Calculated properties

The etch step (*CH2)(*O)2SiF + HF(g) + H2O(g) → (*O)2SiF2 + *CH3 + H2O(g) (HF breaking the Si-C back bond, with H2O as the proton's relay; CH2 in place of one of the site's O neighbours) on hydroxylated α-cristobalite SiO2(101) surface with a single-silanol density of 4.9 OH/nm² (1.63 nm² surface cell) was studied in transition-state theory on r²SCAN+rVV10 (remark: this method missed its lab check on barriers), where its log10 of the rate constant (s⁻¹) from the adsorbed state at 25 °C equals -22.8, its log10 of the rate constant (s⁻¹) from the adsorbed state at 250 °C equals -8.1 and its log10 of the rate constant (s⁻¹) from the adsorbed state at 600 °C equals -0.2.